TiGeO4 in I-4m2, No. 119, +2% biaxial strain in the (001) plane / LDA / atomic volume 11.1 A^3/atom
SnSi4Ge5 in R3m, No. 160 / HSE06 / calculated band gap Eg 0.43 eV
CdSrSi in I-4m2, No. 119 / HSE06 / density of states within about 0.2 eV of the Fermi energy 0.400 states/eV per atom / isotropic shear modulus μ (Hill approximation) 26.75 GPa / E_VRH 67.37 GPa / elastic stiffness coefficient c11 71.01 GPa / elastic stiffness coefficient c12 36.20 GPa / elastic stiffness coefficient c13 24.13 GPa
PtYAs in P6_3mc, No. 186 / MACE-MPA-0 (machine-learned potential) / atomic volume 20.6 A^3/atom